Computed values

SiO₂ (space group P6₂22, no. 180) / BKS (force field) / total energy with respect to the C2 structure: -209.0 meV atom⁻¹
HfTi (space group Pm3̄m, no. 221) / revPBE (remark: doubtful: it includes the strain energy of another functional's geometry) / total energy with respect to the C2 structure: 123.8 meV atom⁻¹